DFT results

r²SCAN run on scandium telluride (Sc5Te) in Cm (remark: metallic, and in good metals electrons carry most of the heat) finished: ratio of bulk modulus to shear modulus = 2.07, longitudinal elastic wave velocity (v_l) = 4.89 km s⁻¹, S-wave velocity V_S = 2.65 km s⁻¹, Debye velocity = 2.96 km s⁻¹, characteristic Debye temperature Θ = 305 K, κ_ph,min = 0.68 W/(m·K)